- cubic Y2O3 (Ia-3), Ge on Y's site next to Ge on Y's site, charge +2, on the Y site with 6 O at 2.25 to 2.33 Å: r²SCAN (remark: such values missed their lab check, which had only other elements) yttrium 3d initial-state core-level shift (CLS) in binding energy with respect to the pristine crystal, for the one atom with the lower value among 2 inequivalent types 3.1 Å from the center of the defect 0.60 eV, initial-state Y 3d core-level binding energy shift relative to the pristine crystal for an atom 3.1 Å from the defect center (higher value of 2 inequivalent site types at that distance) 0.89 eV, initial-state Y 3d core-level shift ΔE<sub>B</sub> with respect to the perfect crystal for the atom at 4.7 Å from the defect centre 0.30 eV, initial-state Y 3d core-level shift ΔE<sub>B</sub> with respect to the perfect crystal for the atom at 5.4 Å from the defect centre 0.19 eV